Calculated properties

NbCp(CO)4 adsorbed on Si-terminated NbSi2(10-12) by rev-vdW-DF2 (remark: some starts fell apart, so it may be short-lived) → minimum bond length from adsorbed-species niobium to surface silicon 2.79 angstrom, shortest bond from adsorbate Nb to surface Nb 3.35 angstrom, minimum bond length from adsorbed-species carbon to surface silicon 1.92 angstrom, minimum bond length from adsorbed-species carbon to surface niobium 2.07 angstrom, minimum bond length from adsorbed-species oxygen to surface niobium 2.25 angstrom, largest Nb-C bond length inside the adsorbate 2.67 angstrom